Simulation summary

compound  symmetry  system  method  remark  result
C5FeO5  C2/c  at 2 GPa  r2SCAN+rVV10  doubtful  hole conductivity effective mass (directional harmonic mean) 5.279 mₑ
MgCu2SiSe4  Pmn21  +4.5% biaxial strain in the (010) plane, other dimensions held  LMBJ  -  theoretical energy gap 1.3 eV
Ba2ZnO3  Immm  +1% uniaxial strain along [100]  r²SCAN  -  CBM effective mass 0.62 mₑ
orthorhombic Ta-Co compound Ta3Co5  Cmmm  at 8 gigapascals  HSE06  -  theoretical energy gap 0.0 eV
tetragonal Co2Nb2SiGe  P-4m2  -2.4% uniaxial deformation along [001]  DD-r2SCANH  -  theoretical min. direct gap 1.598 eV
triclinic TlC4O2F2  P-1  +0.75% uniaxial deformation along [010]  r²SCAN  doubtful  hole conductivity effective mass (directional harmonic mean) 2.774 mₑ
orthorhombic tantalum niobium sulfide TaNb3S8  Imm2  -  rev-vdW-DF2  -  V/N 19 Å³/atom
orthorhombic Ca-Ir-Ga-Sn compound CaIrGaSn  Cmc2_1  at 0.5 gigapascals  HSE06  -  V/N 21 Å³/atom
T′-phase lanthanum cuprate  -  -  PBEsol+SOC  -  D(E) averaged from about 0.2 eV below to about 0.2 eV above E_F 0.135 states/eV per atom
MgCuInTe3  Cm  -  r²SCAN  -  V/N 32 Å³/atom
tetragonal vanadium palladium germanide VPd7Ge2  I4/mmm  -  r²SCAN  -  formation enthalpy -0.4 eV atom⁻¹
tetragonal barium hafnium tantalum oxide Ba2HfTaO6  P4/mmm  -  PBEsol  -  D(E) averaged from about 0.2 eV below to about 0.2 eV above E_F 0.226 states/eV per atom
Co3Pb  Cmcm  -  HSE06  -  theoretical energy gap 0.0 eV
monoclinic La3GeS2  C2/m  ordered, space group C2/m  HSE06  -  D(E) averaged from about 0.4 eV below to about 0.4 eV above E_F 0.267 states/eV per atom
LaPt3B  P4mm  -  PET-OMat-S (machine-learned potential)  -  second-order elastic constant C44 51.51 GPa; Poisson's ratio from the Hill-averaged bulk and shear moduli 0.349; polycrystalline longitudinal sound velocity 4.024 km/s; S-wave velocity of the polycrystalline material 1.935 km/s; Debye characteristic temperature from elastic data 251.9 K
hexagonal Nb-Ni compound Nb3Ni2  P6_3/mmc  -  HSE06  without LO-TO splitting  highest phonon wavenumber at q = 0 (without LO–TO splitting) 277 cm-1